formula & case & theory & remark & mean total intrinsic atomic orbital charge on the outer waters [e] \\
\hline
C$_{4}$H$_{6}$O$_{4}$(aq) & singlet, protonated at carboxyl O ×2; ligand, in any protonation state: succinate & ωB97M-V/SMD//B3LYP-D4 with 12 explicit outer waters & - & 0.07 \\
C$_{6}$H$_{9}$NO$_{6}$(aq) & singlet, protonated at amine N and carboxyl O ×2; ligand, in any protonation state: nitrilotriacetate & ωB97M-V/SMD//B3LYP-D4 with 12 explicit outer waters & a structure keeps a stray imaginary mode & 0.04 \\
[Sr(OH)$_{2}$(H$_{2}$O)$_{6}$] in water & SAPR-8, S = 0 & ωB97M-V/SMD//B3LYP-D4 with 12 explicit outer waters & - & -0.15 \\
[Cr(OH)(H$_{2}$O)$_{4}$]+ in water & square pyramidal, quintet & ωB97M-V/SMD//B3LYP-D4 with 12 explicit outer waters & - & 0.29 \\